Calculated properties

Crystal	Symmetry	System	Method	Remark	Result	experimental value
triclinic C$_8$H$_7$ClO$_2$Ru	P$\bar{1}$	(001) biaxial strain, ε = +1%	rVV10	doubtful: the cell isn't fully relaxed	theoretical minimum direct band gap 2.491 eV	-
scheelite-type BaWO4	I41/a	+6.75% shear strain between [001] and [110]	DFT-LDA	-	theoretical minimum direct band gap 4.742 eV	-
C32H34N2O2Se2	P-1	-	r2SCANh	-	theoretical minimum direct band gap 1.458 eV	-
monoclinic Hf$_2$Zn$_2$GeO$_8$	C2/m	-	mBJ	-	theoretical minimum direct band gap 4.460 eV	-
rhombohedral HgRb$_2$Cs$_2$Sb$_2$	R$\bar{3}$m	(0001) biaxial strain, ε = +2%	DFT-LDA	-	theoretical minimum direct band gap 0.675 eV	-
monoclinic ZnSiPSb	Cc	-	HSE06 hybrid DFT	-	theoretical minimum direct band gap 1.481 eV; directionally averaged hole effective mass (harmonic mean) 0.207 m₀	-
orthorhombic ordered Ge$_{0.5}$Si$_{0.5}$O$_2$	C222$_1$	(010) biaxial strain, ε = +1.5%	GW (G0W0@PBE)	-	theoretical minimum direct band gap 7.467 eV	-
orthorhombic AgCNS	Pnnm	+1% biaxial strain in the (001) plane	r2SCAN meta-GGA	-	theoretical minimum direct band gap 2.713 eV	-
tetragonal CHN	I4mm	at 1 GPa	HSE06+D3	-	theoretical minimum direct band gap 8.465 eV; directionally averaged hole effective mass (harmonic mean) 2.451 m₀	-
cubic ordered Mg$_{1.5}$Zn$_{1.5}$P$_2$	P$\bar{4}$3m	-	DFT-LDA	-	theoretical minimum direct band gap 0.726 eV	-
monoclinic GaZnAgS$_3$	Cm	-	HSE06 hybrid DFT	-	theoretical minimum direct band gap 1.973 eV	-
tetragonal NbNa$_3$O$_8$	I$\bar{4}$2m	-	GW (G0W0@HSE06)	-	theoretical minimum direct band gap 6.401 eV	-
Ne	Im-3m	+1% biaxial strain in the (001) plane	revPBE0	-	theoretical minimum direct band gap 15.78 eV	unstrained Ne (fcc, Fm-3m): band gap 21.69 eV
tetragonal MgCa$_2$Si$_2$Se$_7$	P$\bar{4}$2$_1$m	-	DD-PBE0	-	theoretical minimum direct band gap 3.516 eV; median photon energy hν for optical transitions 6.975 eV	-
triclinic C$_6$H$_8$O$_4$	P1	under 4 GPa	MN12-SX	-	theoretical minimum direct band gap 5.000 eV	-
orthorhombic ordered BeZnS$_{0.5}$Te$_{1.5}$	Pmm2	under 1.5 GPa	B1WC	-	theoretical minimum direct band gap 2.355 eV; median photon energy hν for optical transitions 6.011 eV	-